First-principles data

Crystal & System & Method & Formation energy [eV] \\
\hline
rorisite (CaFCl) & neutral vacancy on the F sublattice (V$_\text{F}$), biaxially strained by +1.2% in the (001) plane, supercell of 24 atoms, pure-element chemical potentials & DFT (PBEsol) & 6.48 \\
MnSnS$_{4}$ & neutral vacancy on the Mn sublattice (V$_\text{Mn}$) in a sheet, 36-site supercell, all Δμ = 0 relative to the elemental phases & PET-OMat-S (machine-learned potential) & 5.46 \\